The vacancy-vacancy pair (VO–VO) in periclase (MgO) (charge +1, spin 1/2, about D2h symmetry, nucleus: Mg with 4 O at 2.05 to 2.11 Å, 3.03 Å from the atom with the most spin, mean of 2 alike) was studied in DFT-HSE06 (remark: the isotropic part lacks core polarization), where its ²⁵Mg Fermi contact term a_iso equals 16.3 MHz and its b(²⁵Mg) = (A∥ − a)/2 equals -1.50 MHz.